First-principles data

[DFT-LDA] HgAg2SiS2Se2 (space group Fmm2), point defect As_S, 1 out of 8: theoretical energy gap between occupied and unoccupied states = 0.000 eV
[SCAN0] AlAu2Hf3 (space group Fd-3m), point defect Ag_Au, 1 out of 8: theoretical energy gap between occupied and unoccupied states = 0.000 eV